{"formula": "Si substituting for Al at the (112)[1-10] symmetric tilt grain boundary in θ-CuAl2", "case": "one solute atom per 0.83 nm²", "xc": "r²SCAN", "remark": "not checked against measurements; the fracture surfaces are metastable", "Rice-Wang embrittlement energy per solute atom, signed negative for embrittlers and positive for cohesion enhancers, solute not redistributed after cleavage [eV]": -0.23, "change in work of separation per area, solute retained at the site exposed by cleavage [J/m2]": -0.04, "energy to transfer the solute from a substitutional site in bulk CuAl2 to the free-surface site where cleavage leaves it [eV]": -0.31}
{"formula": "P_Al at the Al3Sc(111)/α-quartz SiO2(0001) coincidence interface with O-terminated SiO2", "case": "one solute atom per 0.87 nm², matched at 3:4 surface cells, rotated by 30°, SiO2 strained by 1.7% and 1.7%", "xc": "PBEsol", "remark": "the same calculation in r2SCAN missed its lab check; an idealized interface, with no sites tried inside the SiO2; the partner has distorted; a lower structure may exist; the conductor would break within itself first; the fracture surfaces are metastable; the bare oxygen-rich face may have a lower form", "ΔW_sep per solute atom (Rice-Wang), solute on the Al3Sc fracture surface, negative for embrittlement [eV]": 0.25}
{"formula": "N at the Σ13 (31-40)[0001] symmetric tilt grain boundary in hcp Ru", "case": "one solute atom per 0.83 nm²", "xc": "RPBE", "remark": "only its sign in r2SCAN was checked against measurements; the host has moments that may be an artifact", "Rice-Wang embrittlement energy per solute atom, signed negative for embrittlers and positive for cohesion enhancers, solute not redistributed after cleavage [eV]": -1.21}
{"formula": "As substituting for Si at the coincidence interface of tetragonal MoSi2(110) with Si-terminated 3C-SiC(111)", "case": "one solute atom per 0.71 nm², matched at 4:9 surface cells, rotated by 0.1°, SiC strained by -2% and -2.3%", "xc": "PBEsol", "remark": "the same calculation in r2SCAN missed its lab check; an idealized interface, with no sites tried inside the SiC; includes a transfer of charge that parted faces wouldn't have", "ΔW_sep per solute atom (Rice-Wang), solute on the SiC fracture surface, negative for embrittlement [eV]": -1.28}
{"formula": "Ti→Al substitution (Ti in place of Al) at the Σ3 (112)[1-10] symmetric tilt GB in CsCl-structure RuAl", "case": "one solute atom per 0.87 nm²", "xc": "PBEsol", "remark": "not checked against measurements", "Rice-Wang embrittlement energy per solute atom, signed negative for embrittlers and positive for cohesion enhancers, solute not redistributed after cleavage [eV]": 0.39}
{"formula": "interstitial F at the Σ9 (221)[1-10] STGB in NiAl (CsCl type)", "case": "one solute atom per 0.74 nm²", "xc": "PBEsol", "remark": "not checked against measurements; the cut leaves faces that lie above the crystal's plain ones", "Rice-Wang embrittlement energy per solute atom, signed negative for embrittlers and positive for cohesion enhancers, solute not redistributed after cleavage [eV]": -1.73}
{"formula": "S at the Cu/rock-salt TaN coincidence interface (Cu(111) ∥ TaN(111), Ta-terminated)", "case": "one solute atom per 0.72 nm², matched at 13:9 surface cells, rotated by 13.9°, TaN strained by -2.3% and -2.3%", "xc": "RPBE", "remark": "the same calculation in r2SCAN missed its lab check; an idealized interface, with no sites tried inside the TaN; the partner has distorted; the conductor would break within itself first", "ΔW_sep per solute atom (Rice-Wang), solute on the TaN fracture surface, negative for embrittlement [eV]": -3.31}
{"formula": "S substituting for Si at the coincidence interface of C54 TiSi2(001) with Ta-terminated WC-type TaN(0001)", "case": "one solute atom per 1.38 nm², matched at 7:19 surface cells, rotated by 4.2°, TaN strained by -1.2% and -1.8%, with a the shortest axis and c the longest", "xc": "RPBE", "remark": "the same calculation in r2SCAN missed its lab check; an idealized interface, with no sites tried inside the TaN; the conductor would break within itself first", "ΔW_sep per solute atom (Rice-Wang), solute on the TiSi2 fracture surface, negative for embrittlement [eV]": -0.55}